First-principles data

At the r2SCAN with spin–orbit coupling level, hole-type charge carriers in tetragonal ordered HgTe0.75S0.25 in No. 115 (remark: The undoped crystal's own electrons and holes change the coefficient by 10 μV/K or more up to 10¹⁹ per cm³ at 300 K, up to 10²⁰ at 600 K and up to 10²⁰ at 900 K, and the second set's often at heavier doping and lower temperature too. Those values, of which some even have their sign reversed, hang on the gap, and on giving electrons and holes the same relaxation time. r2SCAN usually makes a gap too narrow. HSE06 gives these bands a gap of 0.02 eV) shows a 900 K Seebeck coefficient when doped to 1e+18 carriers per cubic centimeter of -56 μV K⁻¹, a 900 K Seebeck coefficient when doped to 1e+19 carriers per cubic centimeter of -29 μV K⁻¹, a 900 K Seebeck coefficient when doped to 1e+20 carriers per cubic centimeter of 140 μV K⁻¹ and a 900 K Seebeck coefficient when doped to 1e+21 carriers per cubic centimeter of 90 μV K⁻¹.
At the r²SCAN level, monoclinic LaNbO4 (lanthanum niobate) in No. 13 shows a maximum phonon wavenumber of 823 cm⁻¹, a highest Γ-point LO phonon wavenumber of 823 cm⁻¹, a first moment of the normalized phonon density of states of 343 cm⁻¹, a Θ_D from the first moment of the phonon DOS of 658 K, a maximum phonon gap of 0 cm⁻¹ and a zero-point energy (ZPE) of 63.8 meV atom⁻¹.
According to r²SCAN, trigonal Ca2SF2 in No. 164 has an rms atomic displacement of calcium per Cartesian direction at 298 K of 0.084 Å, an rms atomic displacement of sulfur per Cartesian direction at 298 K of 0.082 Å and an rms atomic displacement of fluorine per Cartesian direction at 298 K of 0.101 Å.
When CaSeO4·2H2O (C2/c) is measured, the formation enthalpy is -1709 kJ/mol for CaSeO4(H2O)2 (powder, 298 K, solution calorimetry). At the r2SCAN+rVV10 level, monoclinic CaSeO4·2H2O in No. 15 shows a ΔE_f of -1.5 eV atom⁻¹.